According to LAK ΔSCF on r2SCAN geometries, a Zn atom (neighbours O at 1.90, 1.91, 1.92 and 2.21 Å; nearest metal Zn at 2.91 Å) in low-density amorphous structure of InGaZnO₄ at 4.75 grams per cubic centimetre (defect-free, melt-quenched sample 2) (remark: not checked against measurements; a learned potential made the glass) has a Zn 2p core-level binding energy shift relative to the Zn average in the defect-free film of -0.21 eV. At the r²SCAN level, cleavage through a sheet of interstitial F in the (0001) plane of Ru (P63/mmc) (3.95 F per nm² or 1 per 4 primitive cells of the plane, neutral cell, cut between atomic planes 2.13 Å apart) shows a decohesion energy for complete rigid separation of 3.503 J/m2. According to RPBE//r2SCAN+rVV10, the reaction Sn (adatom) + Ge (top layer) → Sn (top layer) + Ge (adatom) (an adatom's exchange into the top layer) on clean Si(001)-2×1, with its top layer of Ge (2.36 nm² cell) (remark: not checked against measurements; a spin crossing wasn't calculated; its electronic state is in doubt) has a barrier height of 0.96 eV and a backward barrier from an intermediate of 0.70 eV. According to rev-vdW-DF2//r2SCAN+rVV10, the etch step SF6(g) → 4 F (each on 3 Mo) + SF2 (on 2 Mo) (SF6 breaking its S-F bond) on Mo (110) surface, no adsorbates (surface area of 1.12 nm² per cell) (remark: not checked against measurements) has an adsorption energy before reaction (negative if bound) of -0.19 eV and a ΔE_rxn (separated reactants → product) of -9.11 eV. At the LAK ΔSCF on r2SCAN geometries level, a Ga atom (neighbours O at 1.92, 1.95, 1.97, 1.99, 2.10 and 2.32 Å; nearest metal Ga at 3.13 Å) in amorphous indium gallium oxide with an atomic In:Ga ratio of 1:5 (defect-free, melt-quenched sample 2) (remark: not checked against measurements; a learned potential made the glass) shows a Ga 2p core-level binding energy shift relative to the Ga average in the defect-free film of 0.33 eV. At the rev-vdW-DF2 level, Al(CH₃)F₂* → Al(CH₃)F* + F* on Rh(111) (remark: this method puts whole depositions too far uphill) shows a reaction energy with each species adsorbed separately of 0.78 eV. At the DD-PBE0 on HSE06 geometries level, Zn on Al's site in α-Al2O3 (R-3c) (charge +1, spin 1, about C3 symmetry, nucleus: Al with 6 O at 1.84 to 1.96 Å, 1.9 Å from the atom with the most spin, mean of 3 alike) (remark: the isotropic part lacks core polarization) shows an isotropic hyperfine parameter a for ²⁷Al of -7.43 MHz and an axial part b of the aluminum-27 hyperfine interaction (A∥ = A_iso + 2b) of 0.34 MHz. According to scalar-relativistic r2SCAN, a pair of neutral Cr and W atoms in vacuum (lowest state found, impact parameter b = 0, vs. Ecm) (remark: not checked against measurements; lacks spin-orbit coupling, which matters here) has a r_min at 1 eV of 1.595 angstrom, a r_min at 3 eV of 1.524 angstrom, a r_min at 10 eV of 1.398 angstrom, a r_min at 30 eV of 1.241 angstrom and a r_min at 100 eV of 1.034 angstrom. According to transition-state theory with Eckart tunneling on ωB97M-V//ωB97X-D3(BJ), the protolytic ligand substitution of IrF₆(g) with HN(CH₃)₂(g) that produces Ir(N(CH₃)₂)F₅(g) and releases HF(g) (remark: this method missed its lab check on rates; needs a change of spin, so may be far slower; strong spin-orbit coupling is left out) has a common logarithm of the quartet-path rate coefficient (cm³ molec⁻¹ s⁻¹) in the high-pressure limit (HPL) at 100 °C of -13.0, a common logarithm of the quartet-path rate coefficient (cm³ molec⁻¹ s⁻¹) in the high-pressure limit (HPL) at 200 °C of -12.8, a common logarithm of the quartet-path rate coefficient (cm³ molec⁻¹ s⁻¹) in the high-pressure limit (HPL) at 300 °C of -12.7 and a common logarithm of the quartet-path rate coefficient (cm³ molec⁻¹ s⁻¹) in the high-pressure limit (HPL) at 400 °C of -12.5. According to DD-r2SCAN, a Hf self-interstitial (Hfᵢ) in monoclinic hafnia (overall spin moment 1 μB when the defect charge is +1, 0 μB when it is 0, metastable arrangement when it is +1) (remark: the host also self-traps holes; such values missed their lab check) has a spectral width of the emission at T = 0 K (h⁺ capture, initial q = 0) of 0.44 eV. At the PBEsol ΔSCF on r2SCAN+rVV10 geometries level, a C atom (bonded to 3 H and N; one of 4 alike) of intact adsorbed SiMe2(NMe2)2 on bare TiN(100) surface (at a coverage of 0.86/nm²) (remark: not checked against measurements; the hole is probably overscreened in this small cell) shows a C 1s CLS (reference: C bonded to 3 H and N in gaseous BDMADMS, adsorbate-free surface WF added) of -1.20 eV. At the CCSD(T)//PBE0-D3(BJ) level, the gas-phase reaction BH2(NHtBu) → BH2(NH2) + Me2C=CH2 (remark: not checked against measurements) shows a ΔH^‡(298 K), single step of 344.0 kJ mol⁻¹. According to r2SCAN-D4//PBE0-D3(BJ), the gas-phase reaction Se(NHMe)2 → SeH(NHMe) + HN=CH2 (remark: not checked against measurements) has a ΔrH(298 K) of 76.2 kJ mol⁻¹. At the r2SCAN+rVV10 level, a neutral C atom on Si's site in H-terminated Si(111) (A = 1.15 nm² per surface cell) (remark: this method missed its lab check) shows a segregation energy from the eighth atomic layer to the top atomic layer (negative if favourable) of -0.89 eV, a segregation energy from the eighth atomic layer to the second atomic layer (negative if favourable) of -0.65 eV, a segregation energy from the eighth atomic layer to the third atomic layer (negative if favourable) of -0.27 eV and a segregation energy from the eighth atomic layer to the fourth atomic layer (negative if favourable) of -0.08 eV. At the r2SCAN+rVV10 level, Al-doped rutile TiO₂ with 2 Al replacing Ti and 1 O vacancy per 16 formula units (film orientation: (101), biaxial strain: -1%, space group: P1, configuration: lowest in energy found, axes: ideal rutile cell) (remark: not checked against measurements; the rutile cell can't hold a distortion that may lower it; for one orientation of the dopants; undoped rutile TiO2 comes out much too soft; includes local shifts around the defects) shows an average Ti polar off-centering along a of 0.033 angstrom, an average polar displacement of Ti along b of 0.033 angstrom and a mean polar displacement Δ_Ti along c of 0.001 angstrom. At the LC-ωPBE-D3(BJ)/SMD//B3LYP-D4 with no outer waters level, the aqueous conversion of [CdCl3(H2O)3]⁻ (distorted octahedral, singlet) to [CdCl3(H2O)]⁻ (tetrahedral, singlet) (balanced by liquid water) (remark: not checked against measurements) shows a standard-state Gibbs free energy change (25 °C) of -32.9 kJ mol⁻¹.